Simulation summary

When Y2O3 (Ia-3) is measured, the formation enthalpy is -1900 kJ/mol (298 K). At the optB88-vdW level, Y2O3 [P-421c] (remark: doubtful: it includes the strain energy of another functional's geometry) shows an energy of formation of -3.69 eV/atom.
At the DFT-LDA level, Hf4CN [Cmmm] shows an energy of formation of -1.20 eV/atom.